Compound  Space group  System  Theory  Remark  Result  lab value
Mg$_{3}$HfAu$_{4}$  P4/mmm  -  MS-PBEl  -  density of states within about 0.2 eV of the Fermi energy 0.450 states/eV per atom  -
Mn$_{3}$Fe$_{5}$  Pmm2  -  PBEsol  doubtful  formation energy per atom -0.05 eV/atom  -
Mn$_{2}$ZnC  R3m  -  r2SCAN  -  calculated energy gap 0.00 eV  -
In3AlSb4  Cm  P substituting for Sb (site 6 of 8), 1 in 16  r2SCAN  -  lattice parameter a 29.72 Å; lattice parameter b 4.539 Å; length of lattice vector c 7.858 Å; ⟨d⟩ from the doped site to its 4 NNs 2.595 Å; relative variation of the volume per atom -1.925 %  -
TiMoAl$_{4}$  -  (001) surface slab, ~12 Å slab cut parallel to {001} of the tetragonal parent structure, with Nb occupying the outermost Ti sites  MS1  -  vacuum work function 4.02 eV  -
In$_{4}$GaAlN$_{6}$  R3  -  DSH  -  calculated width of the largest electronic gap close to E$_{F}$ 1.653 eV; calculated highest occupied to lowest unoccupied eigenvalue gap 1.653 eV  -
Ga$_{7}$Te$_{10}$  R32  silver-on-gallium substitution (site 1 of 3), 1 out of 14  HSE06+SOC  -  calculated width of the largest electronic gap close to E$_{F}$ 1.059 eV; net μ$_{spin}$ per cell 0.003 μB; largest local spin magnetic moment μ$_{spin}$ 0.002 μB  -
CaC2N2S2  P-1  In substituting for Ca, 1 in 6  PBEsol  doubtful: it relaxed to a cell whose proportions differ from the given one's by over 8%  net μ$_{spin}$ per cell 0.886 μB; largest local spin magnetic moment μ$_{spin}$ 0.241 μB  -
HgZn$_{3}$S$_{4}$  Pmn2$_{1}$  cadmium-on-zinc substitution (site 1 of 2), 1 out of 12  DD-r2SCANH  -  calculated width of the largest electronic gap close to E$_{F}$ 2.717 eV; calculated highest occupied to lowest unoccupied eigenvalue gap 2.717 eV  -
Ca$_{3}$Ir$_{4}$Si$_{4}$  I-42m  copper-on-iridium substitution, 1 out of 12  r2SCAN  -  substitution energy 1.36 eV  -
BiSbSe$_{2}$Te  P2$_{1}$/m  2D sheet, layer count 1  r2SCAN+D3(BJ)  -  E$_{vac}$ − E$_{CBM}$ 4.63 eV  -
Au$_{2}$SeCl$_{2}$  P-1  -  PBEsol  -  formation energy per atom -0.25 eV/atom  -
InCoTiS$_{3}$  P2$_{1}$/m  -  PBEsol  -  lattice parameter a 8.134 Å; lattice parameter b 3.416 Å; length of lattice vector c 8.662 Å  -
Lu4Sc2IrO12  P1  -  r2SCAN  -  formation energy per atom -3.22 eV/atom  -
WOBr2I2  C2/m  -  r2SCAN+rVV10  -  formation energy per atom -1.06 eV/atom  -
BeAg₂SnS₄  I4̄  -  PBEsol  -  formation energy per atom -0.46 eV/atom  -
Sc$_{2}$Ag$_{3}$  I4/mmm  -  AM05  -  density of states within about 0.4 eV of the Fermi energy 0.733 states/eV per atom  -
Zr$_{3}$Pt$_{4}$As$_{4}$  I-42m  -  r2SCAN  -  formation energy per atom -0.94 eV/atom  -
La$_{4}$CuZn (110)  P4/mmm  10.5 Å thick  HSE06  -  calculated energy gap 0.00 eV  -
Y3Sc7  -  (100) film, about 8 Å thick ({110} on the underlying cubic axes)  PBEsol  -  density of states within about 0.2 eV of the Fermi energy 2.020 states/eV per atom  -
Ba$_{5}$Cr$_{5}$O$_{14}$  P-3m1  sulfur-on-oxygen substitution (2-fold site), 1 out of 14  HSE06  not the ground state  calculated highest occupied to lowest unoccupied eigenvalue gap 1.518 eV; net μ$_{spin}$ per cell 12 μB; largest local spin magnetic moment μ$_{spin}$ 2.567 μB  -
Rb2PdI6  I4/m  neutral I vacancy (5-fold site), 36-atom cell  r2SCAN  -  mean radial displacement of the defect's first coordination shell (positive outward) 0.051 Å; maximum host-atom displacement Δr$_{max}$ 0.221 Å  -
SrRbCl₂Br  P4/mbm  (101) slab, slab thickness = 4.7 Å  rMS-RPBEl  -  E$_{vac}$ − E$_{CBM}$ 1.93 eV  -
MgY$_{3}$N  Pm-3m  neutral nitrogen vacancy, 40-atom supercell, referenced to the pure elements  vdW-DF3-opt2  doubtful: it includes the strain energy of another functional's geometry  formation energy E$_{f}$ 4.19 eV  -
stannite Cu2CdSnS4  I-42m  -  MS0  -  calculated width of the largest electronic gap close to E$_{F}$ 0.490 eV; calculated highest occupied to lowest unoccupied eigenvalue gap 0.200 eV  band gap = 1.39 eV (tetragonal)
IrGe$_{4}$  P3$_{1}$21  silver-on-germanium substitution (site 1 of 3), 1 out of 24  LDA  -  density of states within about 0.4 eV of the Fermi energy 0.278 states/eV per atom  -
Y$_{6}$C$_{2}$NTe$_{3}$ (010)  C2/m  11.3 Å thick  SOGGA  -  vacuum work function 3.22 eV  -
TaTiMo$_{2}$Al$_{12}$  Fmmm  -  r2SCAN  -  lattice parameter a 7.597 Å; lattice parameter b 7.610 Å; length of lattice vector c 16.81 Å  -
Pb$_{2}$TeO$_{5}$  C2/m  -  r2SCAN  -  ρ 7.331 g/cm³; average nearest-neighbour interatomic distance 2.009 Å; lattice parameter b 5.839 Å; length of lattice vector c 7.382 Å; conventional unit-cell parameter β 112.7 deg; average distance d$_{avg}$ from Te to the 4 nearest atoms 1.825 Å  Pb2TeO5 (ottoite, C2/c): density = 8.806 g/cm³ (calculated from X-ray cell)
Co$_{5}$CuAl$_{6}$  Cmmm  -  EAM (force field)  without LO-TO splitting  maximum zone-center phonon frequency (no LO-TO splitting) 333 cm^-1  -
Hf$_{3}$Ge$_{2}$  P4/mbm  platinum-on-germanium substitution, 1 out of 12  PBEsol  -  density of states within about 0.4 eV of the Fermi energy 0.698 states/eV per atom  -
MgLaSn  I4/mmm  neutral tin vacancy, 30-atom supercell, referenced to the pure elements  PBEsol  -  formation energy E$_{f}$ 2.72 eV  -